Calculated properties

With optB86b-vdW on r2SCAN geometries, we obtain for Be migration by the vacancy mechanism in ZrN (space group Fm-3m) (on N's site, paired with a vacancy of N) (remark: not checked against measurements) a solute–vacancy binding energy (positive = attractive) of 0.21 eV.
Calculations on the C_i-C_Si complex in 4H-silicon carbide (4H polytype, charge +1, spin 1/2, on the quasi-cubic site of Si, about Cs symmetry, nucleus: Si with 4 C at 1.87 to 1.89 Å, 2.75 Å from the atom with the most spin, mean of 2 alike) with r2SCAN on HSE06 geometries (remark: the isotropic part lacks core polarization) yield an isotropic part of the ²⁹Si hyperfine tensor of -61.8 MHz and a ²⁹Si anisotropic HFCC A_aniso (A∥ = A_iso + 2A_aniso) of -4.90 MHz.
With r2SCAN+rVV10, we obtain for the band of the antisymmetric C-H stretch of CH3 bonded to three Mo (the lower in wavenumber of 2 such; one mode per cell) at the reacting site after the step AlMe3 → AlMe2* + Me* on clean Mo(110) surface (1.1 nm² supercell) (remark: not checked against measurements; the product may have lower forms) an absolute IR intensity A per cell (E-field perpendicular to the surface) of 0.0 km/mol.
With RPBE//r2SCAN+rVV10, we obtain for the removal of one surface atom as ZrF4(g) on hydroxylated monoclinic ZrO2 (001) slab, 7.5 bridging OH per nm², 7.5 OH per nm² replaced by F (surface unit cell of 1.07 nm²) (remark: not checked against measurements; an upper bound) a ΔE_rem (minimum over sites found, any ligands supplied by the surface) of 3.18 eV.
With LDA + Kubo-Greenwood on PBEsol geometries, we obtain for Cr randomly substituted for Ti in titanium disilicide (TiSi2) (space group No. 70) (defect site fraction 11.9/100 overall, 36% on Ti sites, FM initial guess, static ions, mean over x, y and z, σ = σ_↑ + σ_↓) (remark: spin mixing could raise it) a residual (zero-temperature) resistivity of 151 μΩ-cm and a ρ_res/c (c = defect concentration) of 13 μΩ cm per % of sites.
With r2SCAN on HSE06 geometries, we obtain for the Ta_Hf-La_Hf complex in m-hafnia (charge -1, spin 1/2, about C1 symmetry, nucleus: O with 1 Ta at 2.04 Å and 2 Hf at 2.08 to 2.13 Å, 2.04 Å from the atom with the most spin) a net unpaired spin inside the atomic Voronoi polyhedron of 0.034 electrons.
With LAK on r2SCAN geometries, we obtain for tin-doped TiO2 in the anatase (I41/amd) structure (Sn on 6.25% of Ti sites, 1.8×10²¹ Sn atoms per cm³) (non-SOC calculation, ordered array of neutral impurities, host at its undoped r2SCAN lattice constants) (remark: not checked against measurements) an EV(doped) − EV(undoped) with the host cores aligned of -0.021 eV, a Bloch spectral weight of the VB edge of 99 %, a tin character of the valence band edge of 0.1 %, a CBM energy of the doped crystal relative to the pristine CBM, after alignment at the host cores of 0.060 eV, a spectral weight PKm(k) of the conduction band edge state of 84 % and a CBM weight on Sn of 0.1 %.
Calculations on NH2/NiAl(100) adlayer system with Al termination (1.0 nm² surface supercell) with optB88-vdW//rev-vdW-DF2 (remark: not checked against measurements) yield a ΔEf per adsorbate at 1.0 nm^-2 vs. NH3(g) and H2(g), mean of -1.84 eV, a ΔEf per adsorbate at 4.0 nm^-2 vs. NH3(g) and H2(g), mean of -1.64 eV, a ΔEf per adsorbate at 6.0 nm^-2 vs. NH3(g) and H2(g), mean of -1.49 eV, a ΔEf per adsorbate at 8.0 nm^-2 vs. NH3(g) and H2(g), mean of -1.37 eV, a ΔEf per adsorbate at 10.0 nm^-2 vs. NH3(g) and H2(g), mean of -1.25 eV and a ΔEf per adsorbate at 12.1 nm^-2 vs. NH3(g) and H2(g), mean of -1.15 eV.
Calculations on perovskite BaTiO3 with 2 substitutional Na_Ba and 1 V_O in 8 formula units (lowest-energy configuration found, zero stress, space group Pm, pseudocubic axes with a ≤ b ≤ c) with PBEsol on r2SCAN+rVV10 geometries (remark: this method missed its lab check) yield a high-frequency dielectric constant along a of 6.08, an ε∞ along b of 5.56 and a high-frequency dielectric constant along c of 5.42.
Calculations on a C atom (bonded to H and 2 C, and to Ru of the surface; one of 5 alike) of intact adsorbed NiCp2 on pristine RuAl(110) (surface coverage 1.00 nm⁻²) with PBEsol ΔSCF on r2SCAN+rVV10 geometries (remark: its lab check passed, but had no case like this; partly dissociated, with a bond stretched by over 18%) yield a binding energy of the C 1s photoemission line (zero at the Fermi level, calibrated using one measured line) of 284.14 eV.
Calculations on an In atom (bonded to 4 O; to 5 O without the defect; 2.50 Å from the defect) at an O vacancy holding one H (charge +1; as H on metal; the missing O was bonded to 2 In and 2 Zn; nearest metals Zn at 1.9 Å, Zn at 1.9 Å, In at 2.1 Å, In at 2.5 Å and Zn at 3.7 Å) in amorphous In-Ga-Zn-O (In:Ga:Zn = 3:1:1) with r2SCAN (remark: such values missed their lab check, which had only other elements; a learned potential made the glass) yield a ¹¹⁵In NMR quadrupolar coupling parameter C_Q of 282 MHz and a quadrupole asymmetry parameter η of 0.20.
Calculations on Si-O bond scission in SiF3-OAl(OH)2(H2O) (Al silicate cluster model) by aqueous F⁻ (with 3 extra explicit water molecules and 1 M etchant, via an associative route) with ωB97M-V/SMD//B3LYP-D4 (remark: this method missed its lab check; includes the metal's uptake of water; the metal may hold too few waters; forms with a further bridge, which can be much lower, were left out) yield a ΔE_elec of the reactant complex vs. separated reactants of -83.1 kJ mol⁻¹, a ΔE‡_el (separated reactants → TS1, Si-F bond formation) of -82.3 kJ mol⁻¹, an electronic energy change from the separated reactants to the first intermediate (adduct) of -117.6 kJ mol⁻¹, an electronic energy of the second transition state (hydrogen transfer) with respect to the isolated reactants of -90.8 kJ mol⁻¹, an Eel(INT2, adduct) − Eel(separated reactants) of -104.5 kJ mol⁻¹ and an electronic energy of TS3 (Si–O bond formation) relative to separated reactants of -88.8 kJ mol⁻¹.
With HSE06, we obtain for the Cl_O-Ca_Al complex in alpha-aluminum oxide (space group No. 167) (charge +1, spin 1/2, about C1 symmetry, nucleus: O with 4 Al at 1.87 to 2.22 Å and 1 O at 2.09 Å, with the most spin) a ¹⁷O isotropic hyperfine coupling constant of -64.5 MHz, a ¹⁷O anisotropic HFCC A_aniso (A∥ = A_iso + 2A_aniso) of -86.0 MHz, a ¹⁷O quadrupole coupling constant of -8.72 MHz, a η of 0.38, a net unpaired spin inside the atomic Voronoi polyhedron of 0.522 electrons and a Ns↑ − Ns↓ in the atom's PAW sphere of 0.012 electrons.
With DD-RSH-CAM, we obtain for the point defect As_O in hafnium orthosilicate (HfSiO4) (space group No. 141) a nearest-neighbour As–O distance, charge state +7 of 1.71 Å and an As displacement from the ideal lattice site, charge state +7 of 1.57 Å.
With TASK, we obtain for N_O near the Al2O3/GaN(0001) interface (depth 1.1 Å in a-Al2O3 from interface 2 with the N face (000-1) of GaN, site with 3 Al neighbours) (remark: one site in one model; the same calculation in HSE06 missed its lab check) a defect effective U parameter centered on charge state 0 of 1.51 eV.
Calculations on the abstraction reaction HfCl4 + GeH3 → HfCl3 + GeH3Cl in the gas phase with ωB97M-V//ωB97X-D3(BJ) (remark: this method missed its lab check on activation energies; the saddle lies below the separated products; a lower saddle may exist; strong spin-orbit coupling is left out) yield a Δ‡H at 298 K (doublet PES, referenced to separated reactants) of 64.0 kJ mol⁻¹.
Calculations on one Pb atom on free-standing monolayer InSe with one Se vacancy in the upper face (where it lands from above, in a periodic sheet of 63 atoms) with r2SCAN+rVV10 yield an ε_HOMO relative to E_vac on the atom's side of -5.52 eV and an absolute LUMO level on the vacuum scale, atom side of -4.72 eV.
With transition-state theory with Eckart tunneling on r2SCAN-D4//ωB97X-D3(BJ), we obtain for the gas-phase silylation Ti(CH3)2Cp2 + Si2H6 → Ti(SiH3)(CH3)Cp2 + SiH3CH3 (remark: not checked against measurements; part of the path wasn't followed, so the barrier may be higher) a log10 rate constant (cm3 molecule-1 s-1, 100 °C, high-P limit) of -41.1, a log10 rate constant (cm3 molecule-1 s-1, 200 °C, high-P limit) of -35.5, a log10 rate constant (cm3 molecule-1 s-1, 300 °C, high-P limit) of -31.9 and a log10 rate constant (cm3 molecule-1 s-1, 400 °C, high-P limit) of -29.4.
Calculations on Hf-doped rutile GeO2 (P42/mnm) with 4.17% of the Ge sites substituted (1.5×10²¹ cm⁻³) (non-SOC calculation, ordered array of neutral impurities, host at its undoped r2SCAN lattice constants) with TASK on r2SCAN geometries (remark: not checked against measurements) yield a mean energy of the second-lowest Hf d level in the conduction band relative to the VBM of 6.39 eV, an E_min − E_VBM of the second-lowest Hf d level in the conduction band of 6.12 eV, an E_top of the second-lowest Hf d conduction-band level − E_VBM of 6.70 eV, a percent occupancy of the second-lowest Hf d resonant level in the conduction band of 0.0 % and a Hf weight of the second-lowest Hf d level in the CB of 35 %.
With r2SCAN, we obtain for the F_O-F_O complex in bixbyite scandia (net charge -2 e) (remark: leaves out electrons in basins with no nucleus) a Sc Bader charge (one atom, 1.7 Å from the defect center) of 1.39 e, an O Bader charge (one atom, 2.3 Å from the defect center) of -1.41 e, a Sc Bader charge (one atom, 2.4 Å from the defect center) of 2.09 e, an O Bader charge (one atom, 2.6 Å from the defect center) of -1.37 e, a Sc Bader charge (one atom, 2.6 Å from the defect center) of 1.88 e and a Sc Bader charge (one atom, 2.9 Å from the defect center) of 2.08 e.
With r2SCAN ΔSCF, we obtain for In on Sn's site next to Y on Sn's site in alpha-SnO (space group P4/nmm) (charge 0, atom: O with 3 Sn at 2.20 to 2.21 Å and 1 In at 2.34 Å, 2.3 Å from the defect) (remark: such values missed their lab check) an O 1s core-electron binding energy shift (ΔCEBE) relative to the pristine lattice of -0.15 eV, an O 1s BE shift due to initial-state effects, relative to the perfect lattice of -0.13 eV and a screening contribution to the O 1s binding-energy shift with respect to the pristine crystal of -0.02 eV.
Calculations on an O atom (bonded to 4 In; 3.66 Å from the defect) at two interstitial H from a split H2 (charge 0; as one H on metal and a hydroxyl; the metals nearest to either H are In at 1.7 Å, In at 2.7 Å, In at 2.8 Å, In at 2.9 Å and In at 3.2 Å) in glassy In2O3 with r2SCAN (remark: such values missed their lab check; a learned potential made the glass; includes a lasting rearrangement of the glass) yield a ¹⁷O quadrupole coupling C_Q (eQV_zz/h) of 2.20 MHz and a quadrupole asymmetry parameter η of 0.38.
Calculations on the reaction 1/2 Br2(g) → Br(surface) on W(110) + 14.2 Br/nm² (adsorbed on the bare surface) (surface unit cell of 0.85 nm²) with r2SCAN+rVV10 (remark: this method missed its lab check; a rebuilt layer, which a real surface needn't reach) yield an integral reaction energy at this coverage, averaged from zero coverage of -1.66 eV and a mean reaction energy between 10.6 nm⁻² and this coverage of -0.18 eV.
Calculations on an O atom (bonded to 3 Al at 1.80 to 1.85 Å; 4.0 Å from the defect's centre; 2.8 Å into the amorphous Al2O3 from the interface) at an O vacancy (charge +2; 0.5 Å into the amorphous Al2O3 from the interface) in a stack of a-ZrO2-coated a-Al2O3 with HSE06 (remark: one small model of the interface; includes a wider rearrangement of the stack) yield a ground-state intrinsic atomic orbital (IAO) charge on the oxygen atom of -0.89 e.